Relaxed structures from a DFT study of these cases:
- P on Si's site with added H near the interface of SiO2 on Si(001) (model 3)
- P on Si's site near the interface of SiO2 on Si(001) (model 3)

They can include metastable forms and reference structures, such as a clean host or a free molecule. Learned potentials proposed many of the starting structures, and made any amorphous part.

A periodic cell (H7O69PSi132, charge +1, net moment 1 μB), relaxed in r2SCAN:
209
Lattice="10.8886 0 0 0 10.8886 0 0.5359 0.1607 30.0152" pbc="T T T"
O 2.809 8.198 0.144
O 8.322 2.71 0.242
Si 4.392 4.11 0.643
Si 1.655 7.108 0.603
Si 3.928 9.32 0.623
Si 1.286 1.29 0.719
Si 9.136 9.1 0.74
Si 7.249 1.573 0.776
Si 9.438 3.779 0.827
Si 7.449 7.38 0.761
Si 2.811 5.416 1.846
Si 5.575 8.214 1.934
Si 2.831 0.039 1.969
Si 8.325 5.523 1.959
Si 0.087 8.211 1.966
Si 5.674 2.775 2.058
Si 8.298 10.847 2.091
Si 0.047 2.626 2.175
Si 4.227 1.388 3.329
Si 1.487 4.093 3.323
Si 4.218 6.768 3.252
Si 1.454 9.572 3.34
Si 6.985 4.169 3.391
Si 9.712 6.793 3.374
Si 6.839 9.568 3.404
Si 9.631 1.269 3.51
Si 2.85 8.156 4.626
Si 2.855 2.742 4.69
Si 8.291 2.739 4.749
Si 0.16 5.437 4.736
Si 5.554 5.472 4.707
Si 8.274 8.168 4.687
Si 5.531 0.042 4.762
Si 0.143 10.85 4.808
Si 1.5 1.377 6.084
Si 6.917 1.396 6.103
Si 4.211 4.101 6.068
Si 9.677 4.074 6.092
Si 1.52 6.821 6.06
Si 6.919 6.819 6.072
Si 4.17 9.517 6.054
Si 9.629 9.498 6.102
Si 5.563 2.753 7.444
Si 8.285 5.436 7.414
Si 2.863 5.463 7.439
Si 11.016 8.149 7.428
Si 5.55 8.18 7.426
Si 2.834 10.882 7.43
Si 8.286 10.9 7.444
Si 0.134 2.713 7.457
Si 4.2 1.373 8.762
Si 9.651 1.357 8.828
Si 1.504 4.083 8.786
Si 6.942 4.09 8.812
Si 4.211 6.825 8.826
Si 9.652 6.784 8.766
Si 1.466 9.528 8.796
Si 6.908 9.54 8.786
Si 2.867 2.724 10.14
Si 11.004 5.422 10.117
Si 8.286 8.151 10.102
Si 5.543 10.92 10.121
Si 8.286 2.719 10.195
Si 5.596 5.46 10.169
Si 2.821 8.19 10.18
Si 11.014 10.875 10.183
Si 1.52 1.364 11.509
Si 6.875 1.353 11.528
Si 4.236 4.08 11.504
Si 9.686 4.087 11.529
Si 1.444 6.771 11.491
Si 6.971 6.821 11.526
Si 9.617 9.482 11.492
Si 4.186 9.608 11.508
Si 2.853 5.436 12.818
Si 5.574 8.236 12.788
Si 8.22 10.815 12.825
Si 5.555 2.74 12.929
Si 11.066 2.715 12.858
Si 8.339 5.449 12.905
Si 10.927 8.077 12.857
Si 2.853 10.947 12.948
Si 9.615 1.308 14.061
Si 4.225 6.869 14.079
Si 1.422 9.452 14.112
Si 1.565 4.072 14.232
Si 6.967 4.109 14.246
Si 6.866 9.505 14.282
Si 4.195 1.458 14.387
Si 9.639 6.764 14.391
Si 5.765 5.754 15.408
Si 10.885 10.75 15.395
Si 8.399 2.693 15.497
Si 2.832 8.171 15.457
Si 11.137 5.392 15.64
Si 5.617 0.084 15.662
Si 8.207 8.161 15.732
Si 3.064 3.046 15.791
O 1.083 0.841 16.15
Si 10.12 3.633 16.792
Si 4.311 4.733 16.827
Si 4.085 9.604 16.798
Si 7.31 1.206 16.93
Si 1.852 6.609 16.898
Si 9.392 9.76 16.936
Si 0.838 1.996 17.259
O 2.339 2.639 17.263
O 3.183 5.788 17.506
P 6.995 7.124 17.48
O 8.351 10.932 17.469
H 3.237 10.405 17.731
O 5.124 4.167 18.126
O 6.818 2.095 18.22
H 9.68 3.994 18.155
O 1.158 7.267 18.225
Si 5.514 8.568 18.27
O 10.041 9.033 18.265
O 0.341 1.214 18.588
Si 6.368 3.494 18.895
O 7.6 4.563 19.008
O 9.643 6.466 18.963
H 4.048 6.837 19.01
Si 10.691 7.723 18.972
Si 8.089 6.099 19.261
O 5.99 9.745 19.282
O 4.623 7.506 19.457
Si 10.921 1.207 20.168
O 5.831 3.165 20.368
O 9.324 1.111 20.504
O 11.108 8.127 20.479
O 4.717 0.789 20.746
O 0.642 2.573 20.743
Si 5.664 10.384 20.744
O 7.861 6.387 20.847
O 0.724 10.762 20.796
O 3.255 2.924 21.008
Si 4.736 2.348 21.224
Si 4.51 7.641 21.195
Si 10.974 9.42 21.447
O 7.056 10.788 21.407
O 1.584 4.909 21.452
O 3.003 7.194 21.461
O 4.866 9.17 21.5
Si 1.79 3.288 21.611
Si 8.616 0.199 21.655
O 9.389 9.667 21.694
O 5.542 6.636 21.857
Si 7.04 6.112 22.227
Si 2.311 6.017 22.368
O 6.999 4.55 22.646
O 5.241 2.513 22.753
O 0.831 9.136 22.842
O 8.753 0.949 23.064
O 1.587 2.758 23.115
O 3.511 5.252 23.126
O 1.349 6.663 23.471
O 7.589 6.99 23.458
Si 6.223 3.483 23.612
H 2.027 3.177 23.863
Si 0.639 8.02 23.999
O 9.976 7.691 24.183
Si 8.107 1.191 24.522
O 7.229 2.55 24.452
O 5.352 4.339 24.67
Si 3.937 5.106 24.679
Si 8.559 7.214 24.747
O 7.195 10.788 24.923
O 2.751 4.199 25.311
O 4.069 6.568 25.333
O 1.271 8.53 25.373
O 9.335 1.417 25.54
O 8.709 5.802 25.533
O 7.998 8.38 25.722
O 5.465 8.812 25.722
H 2.767 10.535 25.767
Si 6.899 9.555 25.948
O 0.756 2.696 26.16
Si 4.558 7.659 26.436
Si 2.118 9.407 26.445
Si 2.033 3.567 26.624
Si 10.162 2.229 26.662
O 9.349 3.598 26.992
Si 8.964 5.176 27.011
O 3.257 8.4 27.05
O 3.117 2.612 27.337
O 5.275 4.161 27.423
O 6.931 10.191 27.436
O 5.409 6.835 27.547
O 1.637 4.795 27.582
O 1.12 9.976 27.58
O 5.377 1.452 27.733
O 10.182 6.024 27.691
O 7.599 5.348 27.847
O 10.365 1.193 27.894
Si 4.566 2.819 28.021
Si 6.017 5.441 28.118
Si 6.145 0.238 28.501
Si 0.579 5.531 28.558
Si 11.026 10.767 28.595
O 9.914 9.735 29.175
O 1.371 6.735 29.285
H 7.698 7.306 29.342
O 5.084 10.195 29.294
O 7.205 0.933 29.49
O 4.411 3.107 29.606
O 10.914 4.441 29.605
H 2.335 2.374 29.718
O 5.756 5.354 29.719
O 0.939 0.331 29.918

A periodic cell (H7O69PSi132, charge +1, net moment 1 μB), relaxed in r2SCAN:
209
Lattice="10.8886 0 0 0 10.8886 0 0.5359 0.1607 30.0152" pbc="T T T"
O 2.813 8.203 0.162
O 8.315 2.716 0.259
Si 4.386 4.092 0.641
Si 1.665 7.109 0.62
Si 3.935 9.323 0.633
Si 1.282 1.279 0.707
Si 7.251 1.567 0.785
Si 7.444 7.382 0.779
Si 9.141 9.088 0.756
Si 9.427 3.78 0.86
Si 2.817 5.413 1.854
Si 2.831 0.046 1.971
Si 8.312 5.527 1.98
Si 0.09 8.209 1.982
Si 5.574 8.219 1.951
Si 5.665 2.765 2.064
Si 8.304 10.847 2.098
Si 0.046 2.615 2.179
Si 4.218 1.394 3.339
Si 1.479 4.096 3.323
Si 4.213 6.774 3.264
Si 1.449 9.584 3.347
Si 6.965 4.175 3.4
Si 9.704 6.799 3.386
Si 6.836 9.58 3.411
Si 9.625 1.274 3.523
Si 2.843 8.169 4.633
Si 2.847 2.755 4.695
Si 0.153 5.444 4.739
Si 5.547 5.486 4.724
Si 8.27 8.184 4.693
Si 5.526 0.054 4.769
Si 8.283 2.752 4.754
Si 0.139 10.861 4.82
Si 1.491 1.397 6.091
Si 6.904 1.415 6.108
Si 4.196 4.118 6.076
Si 9.665 4.093 6.097
Si 1.507 6.836 6.062
Si 6.914 6.845 6.08
Si 4.161 9.535 6.06
Si 9.618 9.516 6.11
Si 5.551 2.775 7.449
Si 2.848 5.483 7.443
Si 8.282 5.466 7.421
Si 5.543 8.209 7.435
Si 11.006 8.168 7.431
Si 2.827 10.907 7.435
Si 8.274 10.924 7.447
Si 11.013 2.738 7.462
Si 4.184 1.403 8.773
Si 9.634 1.388 8.826
Si 1.487 4.111 8.797
Si 6.926 4.126 8.805
Si 4.198 6.85 8.819
Si 9.646 6.813 8.782
Si 1.454 9.554 8.792
Si 6.891 9.581 8.799
Si 5.529 0.08 10.143
Si 11.002 5.455 10.14
Si 8.268 8.187 10.104
Si 2.853 2.757 10.155
Si 8.273 2.768 10.182
Si 5.574 5.487 10.166
Si 2.816 8.218 10.168
Si 11 10.907 10.171
Si 1.496 1.392 11.508
Si 6.857 1.441 11.532
Si 4.218 4.122 11.523
Si 9.66 4.124 11.537
Si 1.461 6.808 11.502
Si 6.939 6.856 11.515
Si 9.601 9.529 11.479
Si 4.163 9.635 11.505
Si 10.927 8.123 12.825
Si 5.555 8.273 12.787
Si 8.203 10.893 12.788
Si 2.827 0.08 12.94
Si 11.047 2.752 12.856
Si 2.865 5.483 12.864
Si 8.303 5.498 12.897
Si 5.537 2.814 12.973
Si 9.588 1.356 14.059
Si 4.22 6.95 14.145
Si 1.397 9.481 14.111
Si 1.541 4.1 14.237
Si 6.856 9.591 14.22
Si 6.947 4.212 14.316
Si 9.621 6.829 14.33
Si 4.175 1.461 14.375
Si 10.851 10.779 15.38
Si 8.348 2.721 15.507
Si 2.776 8.215 15.498
Si 11.072 5.442 15.6
Si 5.71 5.83 15.573
Si 8.198 8.249 15.617
Si 5.558 10.954 15.661
Si 3.042 3.028 15.766
O 1.051 0.875 16.124
Si 10.119 3.643 16.745
Si 7.247 1.197 16.899
Si 4.205 4.715 16.866
Si 1.763 6.615 16.89
Si 4.03 9.618 16.859
Si 9.361 9.794 16.917
P 6.911 7.096 17.113
Si 0.834 2.002 17.261
O 2.335 2.632 17.254
O 2.989 5.666 17.435
O 8.33 10.975 17.438
H 3.176 10.489 17.717
O 6.763 2.084 18.208
H 9.742 4.008 18.158
O 5.041 4.155 18.168
O 1.04 7.262 18.195
Si 5.431 8.473 18.286
O 9.969 9.068 18.258
H 8.437 4.119 18.544
O 11.213 1.218 18.576
Si 6.245 3.427 18.908
O 7.603 4.506 18.949
O 9.52 6.543 19
Si 10.617 7.761 18.977
O 6.093 9.729 19.134
O 4.829 7.446 19.412
Si 7.975 6.267 19.461
Si 10.957 1.242 20.171
O 5.838 3.159 20.416
O 9.367 1.187 20.522
O 11.085 8.179 20.462
O 4.764 0.744 20.622
Si 5.739 10.339 20.615
O 0.701 2.622 20.679
O 0.75 10.799 20.807
Si 4.662 7.591 21.036
O 3.286 2.846 21.059
O 8.07 6.016 21.074
Si 4.759 2.249 21.241
O 7.101 10.845 21.28
O 1.698 4.936 21.388
O 3.145 7.211 21.425
O 5.014 9.131 21.422
Si 10.983 9.458 21.452
Si 8.627 0.256 21.64
Si 1.827 3.32 21.596
O 9.403 9.728 21.697
O 5.658 6.589 21.803
Si 7.055 5.988 22.349
Si 2.424 6.056 22.302
O 5.28 2.333 22.766
O 6.909 4.456 22.834
O 0.816 9.151 22.852
O 8.7 0.996 23.06
O 1.528 2.824 23.095
O 3.569 5.251 23.119
O 1.42 6.685 23.389
O 7.579 6.916 23.559
Si 6.143 3.334 23.719
H 1.878 3.287 23.865
Si 0.667 7.99 23.972
O 10.012 7.614 24.18
Si 8.111 1.137 24.555
O 7.155 2.441 24.592
Si 3.892 5.061 24.685
O 5.179 4.103 24.755
Si 8.606 7.149 24.793
O 7.278 10.68 24.93
O 2.606 4.28 25.297
O 4.144 6.497 25.359
O 1.293 8.484 25.359
O 9.362 1.388 25.542
O 8.764 5.73 25.564
O 5.522 8.752 25.748
O 8.067 8.307 25.798
H 2.781 10.494 25.775
Si 6.958 9.483 25.983
O 0.762 2.666 26.204
Si 2.138 9.354 26.438
Si 4.598 7.609 26.45
Si 2.031 3.562 26.633
Si 10.17 2.187 26.687
O 3.282 8.35 27.037
O 9.355 3.545 27.054
Si 9.003 5.132 27.051
O 3.186 2.627 27.254
O 5.363 4.141 27.45
O 6.96 10.163 27.456
O 5.438 6.815 27.592
O 1.139 9.915 27.585
O 5.399 1.432 27.745
O 1.677 4.734 27.674
O 10.23 5.986 27.701
O 10.373 1.134 27.904
O 7.653 5.354 27.901
Si 4.603 2.814 28.004
Si 6.067 5.429 28.155
Si 6.166 0.218 28.507
Si 0.609 5.512 28.597
Si 11.048 10.713 28.597
O 9.931 9.692 29.188
O 1.389 6.735 29.302
O 5.099 10.183 29.304
H 7.692 7.319 29.359
O 7.221 0.917 29.503
O 4.392 3.11 29.588
H 2.314 2.36 29.693
O 10.919 4.457 29.663
O 5.786 5.335 29.754
O 0.962 0.29 29.919

A periodic cell (H7O69PSi132, charge +1, net moment 1 μB), relaxed in r2SCAN:
209
Lattice="10.8886 0 0 0 10.8886 0 0.5359 0.1607 30.0152" pbc="T T T"
O 2.818 8.206 0.159
O 8.321 2.72 0.255
Si 4.393 4.097 0.64
Si 1.669 7.113 0.618
Si 3.94 9.326 0.632
Si 1.289 1.282 0.705
Si 7.257 1.572 0.783
Si 7.45 7.386 0.776
Si 9.147 9.093 0.754
Si 9.434 3.783 0.856
Si 2.821 5.417 1.852
Si 5.579 8.222 1.95
Si 2.838 0.051 1.969
Si 8.319 5.531 1.976
Si 0.096 8.214 1.98
Si 5.673 2.772 2.063
Si 8.309 10.852 2.097
Si 0.05 2.616 2.177
Si 4.223 1.4 3.337
Si 1.483 4.1 3.32
Si 4.217 6.778 3.263
Si 1.454 9.589 3.345
Si 6.972 4.181 3.399
Si 9.709 6.805 3.384
Si 6.84 9.585 3.409
Si 9.629 1.278 3.523
Si 2.848 8.174 4.631
Si 2.852 2.76 4.693
Si 0.158 5.448 4.737
Si 5.551 5.49 4.723
Si 8.274 8.189 4.691
Si 5.53 0.059 4.767
Si 8.288 2.758 4.754
Si 0.143 10.865 4.82
Si 1.495 1.403 6.09
Si 6.907 1.42 6.107
Si 4.199 4.122 6.074
Si 9.67 4.099 6.096
Si 1.51 6.841 6.06
Si 6.918 6.851 6.079
Si 4.166 9.541 6.059
Si 9.621 9.52 6.109
Si 8.277 0.04 7.446
Si 5.553 2.779 7.449
Si 2.851 5.488 7.441
Si 8.286 5.472 7.419
Si 5.547 8.214 7.433
Si 11.009 8.172 7.43
Si 2.831 10.913 7.434
Si 11.018 2.744 7.461
Si 4.186 1.408 8.774
Si 9.637 1.395 8.824
Si 1.491 4.117 8.798
Si 6.928 4.133 8.802
Si 9.649 6.818 8.784
Si 4.201 6.856 8.817
Si 1.455 9.56 8.789
Si 6.894 9.587 8.8
Si 5.53 0.084 10.145
Si 11.004 5.459 10.143
Si 8.272 8.193 10.106
Si 2.856 2.763 10.156
Si 8.273 2.774 10.178
Si 5.578 5.494 10.164
Si 2.817 8.224 10.163
Si 11.003 10.914 10.169
Si 1.498 1.398 11.508
Si 6.857 1.45 11.53
Si 4.223 4.128 11.523
Si 9.659 4.126 11.535
Si 1.465 6.815 11.5
Si 6.941 6.862 11.516
Si 9.603 9.54 11.48
Si 4.161 9.636 11.504
Si 10.932 8.134 12.822
Si 5.552 8.276 12.787
Si 8.202 10.905 12.787
Si 2.83 0.086 12.939
Si 11.04 2.75 12.856
Si 2.869 5.489 12.861
Si 8.301 5.5 12.896
Si 5.54 2.821 12.976
Si 9.579 1.363 14.073
Si 1.4 9.49 14.113
Si 1.541 4.1 14.221
Si 4.231 6.944 14.152
Si 6.843 9.611 14.213
Si 6.953 4.215 14.325
Si 9.623 6.838 14.319
Si 4.177 1.466 14.375
Si 10.85 10.783 15.388
Si 8.354 2.735 15.53
Si 2.795 8.232 15.491
Si 11.076 5.443 15.58
Si 5.716 5.823 15.592
Si 8.186 8.259 15.589
Si 5.57 0.09 15.675
Si 3.035 3.034 15.752
O 1.034 0.894 16.127
Si 10.113 3.673 16.773
Si 1.785 6.615 16.85
Si 7.251 1.229 16.941
Si 4.206 4.693 16.876
Si 4.044 9.629 16.863
Si 9.334 9.795 16.9
P 6.928 7.11 17.107
O 2.332 2.643 17.244
Si 0.828 2.023 17.266
O 2.989 5.665 17.424
O 8.327 10.975 17.451
H 3.177 10.486 17.723
O 6.772 2.104 18.236
O 4.982 4.075 18.164
H 9.691 4.07 18.156
O 1.047 7.24 18.184
O 9.89 8.993 18.247
Si 5.444 8.476 18.287
O 11.218 1.221 18.578
H 9.973 5.577 18.585
Si 6.269 3.48 18.926
O 7.466 4.598 18.988
O 9.591 6.402 18.974
Si 10.66 7.784 18.962
O 6.091 9.728 19.148
Si 7.833 6.13 19.444
O 4.849 7.43 19.404
Si 10.942 1.227 20.169
O 5.806 3.143 20.418
O 9.354 1.15 20.512
O 11.041 8.152 20.465
Si 5.727 10.326 20.633
O 4.748 0.722 20.657
O 0.676 2.599 20.707
O 0.734 10.767 20.783
Si 4.667 7.568 21.028
O 3.262 2.809 21.096
O 8.097 6.082 21.064
Si 4.752 2.24 21.248
O 7.089 10.819 21.309
O 1.686 4.915 21.388
O 3.146 7.178 21.402
O 5.004 9.105 21.426
Si 10.967 9.448 21.463
Si 8.615 0.243 21.648
Si 1.809 3.297 21.618
O 9.395 9.713 21.721
O 5.665 6.566 21.794
Si 2.427 6.032 22.296
Si 7.078 5.995 22.339
O 5.285 2.342 22.775
O 6.949 4.455 22.809
O 0.827 9.129 22.84
O 8.71 0.997 23.058
O 1.489 2.831 23.122
O 3.571 5.231 23.112
O 1.43 6.671 23.383
O 7.581 6.921 23.559
Si 6.168 3.346 23.702
H 1.876 3.277 23.884
Si 0.677 7.973 23.97
O 10.02 7.602 24.173
Si 8.123 1.146 24.553
O 7.176 2.454 24.585
O 5.223 4.138 24.742
Si 3.913 5.064 24.678
Si 8.611 7.151 24.791
O 7.287 10.692 24.933
O 2.641 4.271 25.303
O 4.147 6.511 25.337
O 1.301 8.477 25.353
O 9.378 1.392 25.537
O 8.765 5.734 25.566
O 5.533 8.758 25.741
O 8.08 8.316 25.791
H 2.779 10.493 25.763
Si 6.969 9.489 25.98
O 0.773 2.676 26.201
Si 4.607 7.613 26.437
Si 2.143 9.353 26.431
Si 2.046 3.565 26.636
Si 10.182 2.192 26.683
Si 9.007 5.132 27.05
O 3.293 8.354 27.029
O 9.363 3.547 27.051
O 3.187 2.622 27.268
O 5.363 4.138 27.446
O 6.969 10.163 27.456
O 5.445 6.811 27.574
O 1.143 9.912 27.577
O 5.407 1.431 27.742
O 1.687 4.744 27.668
O 10.235 5.988 27.7
O 10.387 1.138 27.899
O 7.657 5.35 27.901
Si 4.61 2.811 28.007
Si 6.07 5.428 28.148
Si 6.174 0.218 28.506
Si 0.615 5.515 28.594
Si 11.058 10.715 28.592
O 9.939 9.699 29.186
O 1.393 6.74 29.301
O 5.106 10.185 29.302
H 7.696 7.323 29.357
O 7.227 0.92 29.502
O 4.406 3.107 29.591
H 2.32 2.371 29.697
O 10.928 4.457 29.658
O 5.784 5.342 29.746
O 0.978 0.292 29.91

A periodic cell (H7O69PSi132, charge +1, net moment 1 μB), relaxed in r2SCAN:
209
Lattice="10.8886 0 0 0 10.8886 0 0.5359 0.1607 30.0152" pbc="T T T"
O 8.32 2.702 0.242
O 2.811 8.191 0.154
Si 4.386 4.103 0.637
Si 1.659 7.1 0.611
Si 3.93 9.313 0.628
Si 1.286 1.275 0.721
Si 9.131 9.089 0.737
Si 7.247 1.564 0.772
Si 9.437 3.769 0.829
Si 7.444 7.37 0.76
Si 2.809 5.405 1.85
Si 5.572 8.201 1.938
Si 2.829 0.028 1.974
Si 8.317 5.511 1.958
Si 0.081 8.2 1.965
Si 5.665 2.762 2.052
Si 8.291 10.835 2.089
Si 0.042 2.611 2.174
Si 4.221 1.378 3.33
Si 1.48 4.08 3.322
Si 4.211 6.756 3.256
Si 1.445 9.56 3.341
Si 6.974 4.156 3.388
Si 9.703 6.781 3.372
Si 6.831 9.557 3.404
Si 9.622 1.256 3.509
Si 2.837 8.141 4.627
Si 2.844 2.728 4.689
Si 8.278 2.724 4.747
Si 0.147 5.422 4.733
Si 5.543 5.456 4.708
Si 8.263 8.153 4.686
Si 5.52 0.028 4.763
Si 0.129 10.834 4.809
Si 1.486 1.362 6.082
Si 6.902 1.381 6.103
Si 4.196 4.086 6.067
Si 9.662 4.06 6.09
Si 1.504 6.805 6.058
Si 6.906 6.805 6.07
Si 4.157 9.503 6.055
Si 9.613 9.483 6.102
Si 5.545 2.736 7.443
Si 2.843 5.444 7.437
Si 8.268 5.42 7.413
Si 10.998 8.132 7.426
Si 5.533 8.161 7.425
Si 2.815 10.866 7.429
Si 8.265 10.88 7.444
Si 11.005 2.696 7.455
Si 9.63 1.339 8.822
Si 4.178 1.357 8.761
Si 1.483 4.066 8.787
Si 6.922 4.074 8.809
Si 4.19 6.805 8.821
Si 9.632 6.768 8.766
Si 1.446 9.511 8.793
Si 6.886 9.521 8.79
Si 2.845 2.705 10.144
Si 10.981 5.404 10.118
Si 8.263 8.13 10.105
Si 5.513 10.899 10.122
Si 8.263 2.7 10.187
Si 5.569 5.438 10.166
Si 2.799 8.167 10.172
Si 10.988 10.856 10.177
Si 1.49 1.343 11.505
Si 6.849 1.334 11.518
Si 4.213 4.06 11.51
Si 9.656 4.067 11.524
Si 1.425 6.752 11.487
Si 6.939 6.799 11.523
Si 9.596 9.464 11.492
Si 4.151 9.583 11.507
Si 2.83 5.42 12.822
Si 5.542 8.216 12.784
Si 8.189 10.797 12.817
Si 5.529 2.707 12.929
Si 11.041 2.7 12.852
Si 8.296 5.418 12.899
Si 10.907 8.057 12.853
Si 2.802 10.909 12.946
Si 9.581 1.294 14.049
Si 4.197 6.859 14.087
Si 1.378 9.424 14.144
Si 1.537 4.053 14.227
Si 6.929 4.08 14.256
Si 6.834 9.491 14.275
Si 4.154 1.41 14.365
Si 9.604 6.741 14.361
Si 5.73 5.731 15.414
Si 10.823 10.745 15.408
Si 8.388 2.674 15.504
Si 2.812 8.156 15.485
Si 11.094 5.387 15.613
Si 8.195 8.149 15.7
Si 5.565 10.939 15.662
Si 3.052 3.004 15.756
O 1.048 0.82 16.136
Si 10.113 3.627 16.787
Si 4.263 4.692 16.809
Si 7.249 1.201 16.909
Si 1.805 6.578 16.885
Si 4.078 9.562 16.862
Si 9.326 9.745 16.953
Si 0.831 1.988 17.238
O 2.343 2.593 17.237
O 3.059 5.655 17.415
P 7.011 7.109 17.429
O 8.173 10.829 17.557
H 3.234 10.371 17.792
O 5.089 4.11 18.091
O 6.783 2.066 18.229
H 9.69 3.977 18.157
O 1.108 7.269 18.192
Si 5.466 8.401 18.31
O 9.974 9.028 18.283
O 11.205 1.212 18.565
H 6.948 10.234 18.781
Si 6.352 3.499 18.866
O 7.596 4.555 18.933
O 9.627 6.463 18.988
Si 10.668 7.724 18.974
Si 8.066 6.087 19.235
O 6.156 9.833 19.237
O 4.878 7.547 19.557
Si 10.966 1.266 20.155
O 5.868 3.224 20.369
O 9.377 1.21 20.538
O 11.112 8.168 20.463
O 4.748 0.861 20.694
O 0.71 2.649 20.658
O 7.791 6.365 20.809
Si 5.709 10.483 20.788
O 0.753 10.815 20.788
O 3.289 2.99 21.006
Si 4.763 2.418 21.215
Si 4.613 7.692 21.158
O 1.637 5.007 21.393
Si 10.998 9.467 21.425
O 7.116 10.919 21.364
O 3.09 7.295 21.475
O 4.949 9.258 21.477
Si 1.815 3.388 21.566
Si 8.678 0.284 21.676
O 9.41 9.733 21.667
O 5.576 6.752 22.022
Si 2.376 6.103 22.325
Si 7.057 6.145 22.251
O 5.273 2.525 22.744
O 7.002 4.584 22.682
O 0.838 9.192 22.826
O 8.785 0.985 23.105
O 1.55 2.857 23.06
O 3.524 5.276 23.109
O 1.395 6.725 23.432
O 7.746 7.002 23.426
Si 6.227 3.505 23.631
H 1.965 3.273 23.826
Si 0.712 8.078 23.993
O 10.069 7.743 24.286
O 7.226 2.564 24.474
Si 8.104 1.206 24.553
O 5.328 4.336 24.682
Si 3.923 5.122 24.665
Si 8.633 7.233 24.764
O 7.193 10.792 24.919
O 2.724 4.219 25.288
O 4.055 6.57 25.348
O 1.41 8.618 25.321
O 8.747 5.815 25.547
O 9.317 1.416 25.588
O 8.015 8.388 25.719
O 5.479 8.799 25.71
Si 6.906 9.552 25.942
H 2.859 10.613 25.891
O 0.759 2.686 26.152
Si 4.571 7.656 26.441
Si 2.184 9.45 26.475
Si 2.033 3.57 26.606
Si 10.173 2.232 26.686
O 9.373 3.607 27.015
Si 8.984 5.184 27.026
O 3.294 8.415 27.085
O 3.13 2.621 27.307
O 5.299 4.151 27.423
O 6.927 10.187 27.431
O 5.427 6.828 27.545
O 1.633 4.784 27.58
O 1.124 9.962 27.584
O 5.371 1.443 27.736
O 10.191 6.035 27.717
O 10.392 1.198 27.916
O 7.613 5.347 27.853
Si 4.569 2.818 28.012
Si 6.03 5.434 28.12
Si 6.143 0.232 28.5
Si 0.59 5.523 28.568
Si 11.035 10.755 28.603
O 9.912 9.728 29.173
O 1.391 6.722 29.29
H 7.687 7.302 29.342
O 5.088 10.189 29.301
O 7.209 0.928 29.483
O 4.394 3.11 29.595
O 10.924 4.434 29.616
H 2.327 2.35 29.709
O 5.76 5.346 29.72
O 0.947 0.3 29.934
